Simulation summary

Calculations on borazine (BNH2) (at 2 GPa) with HSE06+D3(BJ) yield a lowest optical phonon at the zone centre (negative if imaginary) of 63.44 cm⁻¹.
With SevenNet-0 (machine-learned potential), we obtain for FeCoNi5 [Imm2] a lowest optical phonon at the zone centre (negative if imaginary) of 74.04 cm⁻¹.